First-principles data

Mo1 Zn2 [Fd-3m], element: Zn; PBEsol, harmonic; one-dimensional root mean square displacement of zinc atoms at 298 K (PBEsol): 0.071 angstrom